aluminum-assisted abstraction RuF5* + Al* → RuF4* + AlF* on Ru(0001) precovered with 13.8 Al per nm² (A = 1.02 nm²) was studied in optB88-vdW//rev-vdW-DF2 (remark: the same calculation in rev-vdW-DF2 missed its lab check on clean surfaces' barriers; the barrier may be too high, as the path starts above the reactants' lowest state; further bonds break past the saddle), where its energy of the transition state less that on the clean surface, both relative to the gas equals -0.85 eV.